Calculated properties

Within PBEsol, the (110) surface of Cd2SSe (P4/mmm) (11.1 Å film) is found to have a WF of 5.2 eV.
The (111) surface of fluorite-type CoSi2 (Fm-3m) (15.3 Å film) was studied in LDA, where its WF equals 5.2 eV. Experimentally, CoSi2 (Fm-3m) has a work function of 4.55 eV (polycrystal).
Within LDA, a neutral O monovacancy (V_O) (next to 1 O, 2 Si and 1 Sn) in ordered Sn0.25Si0.75O2 (Cmmm, orthorhombic) (24-atom cell, μi = μi(pure element)) (remark: doubtful: it includes the strain energy of another functional's geometry) is found to have an E_form of 4.2 eV.
Within PBE, ZnCoO3 (R-3, rhombohedral) is found to have a lattice parameter a of 4.951 Å and a cell parameter along the c axis of 13.77 Å.